Formula	Space group	Case	Functional	Remark	Result
trigonal BaTiNb2O8	P-3m1, no. 164	-	DFT-r2SCAN	-	lattice parameter along the a axis 5.775 Å; length of lattice vector c 7.053 Å; density ρ 4.067 g cm⁻³; average distance from each atom to its closest neighbor 1.922 Å; distance from titanium to the closest atom in its first coordination shell 1.945 Å; longest Ti–X distance (X = first-shell neighbor) 1.945 Å
tetragonal La4Sn3PbO4	I4mm, no. 107	-	DFT-r2SCAN	-	highest Γ-point phonon frequency of the simulation cell 509.2 cm-1; ΔE_mix vs. P4/nmm LaSnO and P4/nmm LaPbO 2.173 meV atom⁻¹
trigonal NbMoS3Se	P3m1, no. 156	-1.5% strain applied along the [11-20] axis	HSE06+D3(BJ)	-	V/N 17.7 Å³ per atom
tetragonal BaSrCa2Cu	P4/mmm, no. 123	-	HSE12	-	density of states within about 0.2 eV of the Fermi energy 0.686 states/eV per atom
cubic Pt3Ge	Pm-3m, no. 221	lattice fixed to that of Ni3Ge	DFT-r2SCAN	-	lowest ω_opt(Γ) (< 0 if imaginary) 180.3 cm-1
monoclinic cadmium tetraphosphide	P21/c, no. 14	-	DFT-r2SCAN	-	lowest ω_opt(Γ) (< 0 if imaginary) 33.17 cm-1; direction-averaged lattice contribution to the thermal conductivity at 300 K 1.200 W/mK; average lattice thermal conductivity of the isotopically pure crystal at 300 K 1.204 W/mK
rhombohedral KRhSe2	R3m, no. 160	-1.5% isotropic strain within the (0001) plane	rev-vdW-DF2	-	V/N 23.0 Å³ per atom
hexagonal Lu3ScB8	P6/mmm, no. 191	-	DFT-r2SCAN	-	V/N 10.9 Å³ per atom
monoclinic Sc6Bi3TeSe2	C2/m, no. 12	-	DFT-PBEsol	-	V/N 23.6 Å³ per atom
Mo3N2	R-3c	-	DFT-PBEsol	without LO-TO splitting	highest phonon wavenumber at q = 0 (without LO–TO splitting) 624 cm-1
BaSrLa2F10	C2	-	HISS+SOC	doubtful	hole effective mass (harmonic mean over directions) 2.344 m_0
La2Zn2PSbO2	P4mm	-1.5% uniaxial strain along [100]	sX-LDA	-	calculated electronic band gap 0.59 eV